First-principles data

DFT (r2SCAN) gives MgIrPd2B (P4/mmm) an average Bader charge of Mg of 1.64 e, an average Bader charge of Ir of -0.89 e, an average Bader charge of Pd of -0.43 e and an average Bader charge of B of 0.12 e.
DFT (r2SCAN) gives Ac₂ReO₅ (I4/m, #87) an average Bader charge of Ac of 2.32 e, an average Bader charge of Re of 1.93 e and an average Bader charge of O of -1.31 e.
r²SCAN+rVV10 gives OsO₂F₃ (Pc, #7) an average Bader charge of Os of 2.90 e, an average Bader charge of O of -0.57 e and an average Bader charge of F of -0.59 e.
DFT (r2SCAN) gives Ba₂AgAl₃Ge₄ (P4̄m2, #115) an average Bader charge of Ba of 1.24 e, an average Bader charge of Ag of -0.29 e, an average Bader charge of Al of 1.32 e and an average Bader charge of Ge of -1.54 e.
DFT (r2SCAN) gives Ba3Cu9Zn2 (Immm) an average Bader charge of Ba of 1.15 e, an average Bader charge of Cu of -0.37 e and an average Bader charge of Zn of -0.05 e.
r²SCAN+U+rVV10 predicts that VBrCl₂ (P1̄, #2) has an average Bader charge of V of 1.71 e, an average Bader charge of Br of -0.51 e and an average Bader charge of Cl of -0.60 e.
DFT (r2SCAN) predicts that LaPt₄Sn₁₂ (Im3̄, #204) has an average Bader charge of La of 1.51 e, an average Bader charge of Pt of -1.26 e and an average Bader charge of Sn of 0.29 e.
DFT (r2SCAN) gives Y₆GeSe₂S₃ (C2/m, #12) an average Bader charge of Y of 1.73 e, an average Bader charge of Ge of -2.19 e, an average Bader charge of Se of -1.56 e and an average Bader charge of S of -1.70 e.
DFT (r2SCAN) predicts that K₃Ag₄F₁₂ (Im3̄, #204) has an average Bader charge of K of 0.91 e, an average Bader charge of Ag of 1.33 e and an average Bader charge of F of -0.67 e.
DFT (r2SCAN) predicts that SrAu₂Sn₂ (P4/nmm, #129) has an average Bader charge of Sr of 1.46 e, an average Bader charge of Au of -1.03 e and an average Bader charge of Sn of 0.30 e.
DFT (r2SCAN) gives HfVRh₆ (P4/mmm, #123) an average Bader charge of Hf of 1.77 e, an average Bader charge of V of 1.30 e and an average Bader charge of Rh of -0.51 e.
DFT (r2SCAN) gives Ni₃Ir (Pnma, #62) an average Bader charge of Ni of 0.15 e and an average Bader charge of Ir of -0.45 e.
DFT (r2SCAN) gives Ti₄Mo₂C₃Sb₃ (C2/c, #15) an average Bader charge of Ti of 1.50 e, an average Bader charge of Mo of 0.91 e, an average Bader charge of C of -1.84 e and an average Bader charge of Sb of -0.77 e.
DFT (r2SCAN) predicts that NbV2Ga2 (C2/m) has an average Bader charge of Nb of 0.35 e, an average Bader charge of V of 0.49 e and an average Bader charge of Ga of -0.66 e.
DFT (r2SCAN) predicts that Ta5Cr4Mn (P4/mmm) has an average Bader charge of Ta of 0.39 e, an average Bader charge of Cr of -0.30 e and an average Bader charge of Mn of -0.75 e.
r²SCAN+rVV10 predicts that C9H14CdKN3O10 (P-1) has an average Bader charge of K of 0.90 e, an average Bader charge of Cd of 1.34 e, an average Bader charge of C of 1.10 e, an average Bader charge of O of -1.26 e, an average Bader charge of N of -1.30 e and an average Bader charge of H of 0.31 e.